Calculated properties

- Ba2Au6Tl5In (Pm): hybrid DFT (HSE06) theoretical band gap 0.0 eV
- cubic perovskite cesium cadmium fluoride (Pm-3m): hybrid DFT (HSE06) volume 18 Å³ per atom
- ScLaCd6 (P4/mmm), -0.8% biaxial strain in the (001) plane: PET-OMAD-S (machine-learned potential) volume 22 Å³ per atom
- TiTe2 (titanium ditelluride) (Pa-3): HSE06+D3(BJ) magnetic moment 0.7 μB per atom